Computed values

When a short-circuited SrNbO3(001)/wurtzite GaN(0001)/SrNbO3(001) capacitor with NbO2-terminated electrodes (thickness 8 cation planes, cubic perovskite SrNbO3 lattice-matched to the film, single-domain) is calculated with r²SCAN+rVV10 (remark: not checked against measurements), the lower principal strain of the electrode to fit the film (positive if tensile) is -3.2 % and the higher principal strain of the electrode to fit the film (positive if tensile) is 0.6 %. We ran r²SCAN+rVV10 on a T-phase (P4mm) PbTiO3 (001) layer between two grounded Al (001) contacts (16 cation planes thick, ending in TiO2 below and PbO above, fcc Al strained to fit the film, abrupt single-domain model) (remark: not checked against measurements) and found that its lower principal strain of the electrode to fit the film (positive if tensile) is -2.6 % and its higher principal strain of the electrode to fit the film (positive if tensile) is -2.6 %. When a shorted capacitor of wurtzite Ga0.67Sc0.33N (0001) between Al-ended RuAl(001) electrodes (8 cation planes thick, ordered alloy with zigzag chains of the rarer cation, CsCl-type RuAl strained to fit the film, abrupt single-domain model) is calculated with r²SCAN+rVV10 (remark: not checked against measurements), the lower principal strain of the electrode to fit the film (positive if tensile) is -4.0 % and the higher principal strain of the electrode to fit the film (positive if tensile) is -0.2 %. When a wurtzite ZnO(0001) capacitor with Co(0001) electrodes under short-circuit boundary conditions (8 cation planes thick, hcp Co strained to fit the film, abrupt single-domain model) is calculated with r²SCAN+rVV10 (remark: not checked against measurements), the lower principal strain of the electrode to fit the film (positive if tensile) is -1.1 % and the higher principal strain of the electrode to fit the film (positive if tensile) is -1.1 %.